Calculations on CsRbTl2Hg2S4 [P2] (+0.5% (001) biaxial strain) with DFT-r2SCAN (remark: without LO-TO splitting) yield a highest zone-center phonon of 353 cm-1.

Calculations on HgGaI4 [P-1] with DFT (LDA) (remark: without LO-TO splitting) yield a highest zone-center phonon of 246 cm-1.

With DFT-PBEsol, we obtain for GaB3P2Sb2 [Cmm2] (remark: without LO-TO splitting) a highest zone-center phonon of 634 cm-1.

With PET-OMat-S+D3(BJ) (machine-learned potential), we obtain for Sb4S4I3Cl [Cm] (constrained to the Sb4Se4I3Cl lattice) (remark: without LO-TO splitting) a highest zone-center phonon of 252 cm-1.

Calculations on Zn3Ir [I4/mmm] (constrained to the Zn3Al lattice) with DFT-r2SCAN (remark: without LO-TO splitting) yield a highest zone-center phonon of 171 cm-1.

With DFT-r2SCAN, we obtain for In4PSb3 [R3m] (remark: without LO-TO splitting) a highest zone-center phonon of 297 cm-1.

Calculations on CdIr2Sn2 [P-3m1] (+3% biaxial strain in the (0001) plane, other dimensions held) with DFT-HSE06 (remark: without LO-TO splitting) yield a highest zone-center phonon of 187 cm-1.

Calculations on HgF2 [Pnma] (uniaxial strain ∥ [100]: +3%) with DFT-r2SCAN (remark: without LO-TO splitting) yield a highest zone-center phonon of 388 cm-1.

With PET-OMat-S (machine-learned potential), we obtain for BaCuBiTe3 [P21/m] (remark: without LO-TO splitting) a highest zone-center phonon of 153 cm-1.

With r2SCAN+D3(BJ), we obtain for MgSnF6 [P312] (remark: without LO-TO splitting) a highest zone-center phonon of 608 cm-1.

Calculations on SrCdCu4O6 [Pmm2] with MACE-MPA-0 (machine-learned potential) (remark: without LO-TO splitting) yield a highest zone-center phonon of 549 cm-1.

Calculations on Cu2GaPSe4 [I-42m] with DFT-r2SCAN (remark: without LO-TO splitting) yield a highest zone-center phonon of 245 cm-1.